Calculated properties

Crystal; Space group; Theory; Computed min. direct gap [eV]; Computed energy gap including spin-orbit interaction [eV]; experiment
silver telluride; P42₁2; HSE06; 0.44; 0.00; Ag2Te (α, monoclinic, P21/c): band gap = 0.1 eV